Calculated properties

* Pm-3m AuZn(100) on I-42m Cu2CdGeTe4(001): r2SCAN+rVV10 shortest nearest-neighbor distance across the interface 2.43 angstrom, interface dipole -0.206 eV
* film of AuZn(100) (Pm-3m) on TlAlF₄(001) (P4/mmm): r2SCAN+rVV10 shortest nearest-neighbor distance across the interface 3.03 angstrom, interface dipole 0.781 eV